monoclinic Ba<sub>2</sub>FeLaO<sub>5</sub> (space group P2<sub>1</sub>/c); r2SCAN+U; net magnetic moment μ: 0.00 μB per atom
trigonal CsF<sub>6</sub>GaNi (space group P312); r2SCAN+U; net magnetic moment μ: 0.22 μB per atom
monoclinic MnS<sub>7</sub>Y<sub>4</sub> (space group Cm); r²SCAN; net magnetic moment μ: 0.00 μB per atom
triclinic CoFr<sub>2</sub>Li<sub>2</sub>O<sub>4</sub> (space group P-1); r2SCAN+U; net magnetic moment μ: 0.00 μB per atom
tetragonal CoNi<sub>4</sub> (space group I4/m); r²SCAN; net magnetic moment μ: 0.95 μB per atom
Tl2AgUBr8 (space group P2/m); r2SCAN+U; net magnetic moment μ: 0.00 μB per atom
Ba5Sr2Zn (space group Pbam); r²SCAN; net magnetic moment μ: 0.11 μB per atom
Sr3CoRuO6 (space group C2/c); r2SCAN+U; net magnetic moment μ: 0.00 μB per atom
cubic FeLa<sub>4</sub>Mg (space group F-43m); r²SCAN; net magnetic moment μ: 0.00 μB per atom
Fr2NpI6 (space group Fm-3m); r2SCAN+U; net magnetic moment μ: 0.00 μB per atom
orthorhombic NiPaPb<sub>2</sub>S<sub>5</sub> (space group Cmc2<sub>1</sub>); r²SCAN; net magnetic moment μ: 0.00 μB per atom
orthorhombic Mg<sub>3</sub>NiRh<sub>2</sub> (space group Cmmm); r²SCAN; net magnetic moment μ: 0.00 μB per atom
NbVSnC (space group P-3m1); r²SCAN; net magnetic moment μ: 0.00 μB per atom
tetragonal OsTa<sub>6</sub>V (space group I4/mmm); r²SCAN; net magnetic moment μ: 0.14 μB per atom
monoclinic N<sub>6</sub>Na<sub>3</sub>Pu<sub>2</sub>Ta (space group C2/m); r²SCAN; net magnetic moment μ: 0.50 μB per atom
monoclinic Co<sub>2</sub>NbSn<sub>2</sub>V (space group Pm); r²SCAN; net magnetic moment μ: 0.00 μB per atom
KNaPaI6 (space group P-31c); r2SCAN+rVV10; net magnetic moment μ: 0.11 μB per atom
orthorhombic Ca<sub>3</sub>N<sub>3</sub>Ru (space group Cmcm); r²SCAN; net magnetic moment μ: 0.00 μB per atom
NaTiO2 (space group C2/m); r2SCAN+U; net magnetic moment μ: 0.00 μB per atom
monoclinic F<sub>6</sub>NbZn (space group C2/m); r²SCAN; net magnetic moment μ: 0.12 μB per atom
trigonal Ba<sub>2</sub>Cu<sub>2</sub>F<sub>11</sub>Y (space group P3<sub>2</sub>); r²SCAN; net magnetic moment μ: 0.00 μB per atom
monoclinic Ga<sub>2</sub>ScY<sub>2</sub> (space group C2/m); r²SCAN; net magnetic moment μ: 0.21 μB per atom
colquiriite-type CaCrF<sub>6</sub>Li; r2SCAN+U; net magnetic moment μ: 0.33 μB per atom
triclinic C<sub>18</sub>H<sub>16</sub>MnN<sub>5</sub>O<sub>4</sub> (space group P-1); r2SCAN+rVV10; net magnetic moment μ: 0.00 μB per atom
tetragonal CeLaMn<sub>2</sub>O<sub>2</sub>Sb<sub>2</sub> (space group P4mm); r²SCAN; net magnetic moment μ: 0.12 μB per atom
orthorhombic FePt<sub>6</sub>Zn<sub>5</sub> (space group Immm); r²SCAN; net magnetic moment μ: 0.00 μB per atom
FrAmO2(NO3)3 (space group R-3c); r²SCAN; net magnetic moment μ: 0.19 μB per atom
monoclinic AgBr<sub>4</sub>Pu (space group C2/m); r2SCAN+rVV10; net magnetic moment μ: 0.00 μB per atom
cubic Co<sub>4</sub>ScZn (space group F-43m); r²SCAN; net magnetic moment μ: 0.98 μB per atom
monoclinic Ca<sub>2</sub>MgO<sub>6</sub>Tc (space group P2<sub>1</sub>/c); r²SCAN; net magnetic moment μ: 0.10 μB per atom
Ba4YbMn3O12 (space group R-3m); r2SCAN+U; net magnetic moment μ: 0.05 μB per atom
cubic Cr<sub>4</sub>IrRh (space group F-43m); r²SCAN; net magnetic moment μ: 0.00 μB per atom